First-principles data

compound  system  method  result
GeCl4 + SiH3N(CH3)2 → GeCl3N(CH3)2 + SiH3Cl (gas-phase ligand exchange)  -  ωB97X-D3(BJ)  r_Ge–N (new bond in product 1) 1.80 Å; Mayer bond order between the newly bonded Ge and N atoms in the first product 1.08; Hirshfeld partial charge on the Ge atom of the first product 0.45 e; distance between the newly bonded Si and Cl atoms in the second product 2.05 Å; BO_Mayer(Si–Cl) of the new bond in product 2 1.13; Hirshfeld charge on Si in the second product 0.34 e
first transition state in the aqueous cleavage of the Ge-N bond of Ge(OH)3-NHGe(OH)3 (a cluster model of the oxidised surface of a nitride of Ge) by OH⁻  3 further explicit waters, etchant at 1 mol/L, associative path; at this point: Ge-O forms and H transfer  B3LYP-D4/C-PCM  Ge–N(leaving group) distance 1.841 Å; modulus of the imaginary frequency ωi 631 cm⁻¹; forming Ge–O bond distance 2.074 Å; angle between the incoming and leaving groups at the reaction center 90 degrees
gaseous Ge(NCO)4  name: tetrakis(isocyanato)germane  ωB97X-D3(BJ)  Ge–N distance (center to ligand) 1.799 Å; smallest angle subtended at germanium by two bonded nitrogen atoms 109 degrees; largest nitrogen–germanium–nitrogen bond angle 110 degrees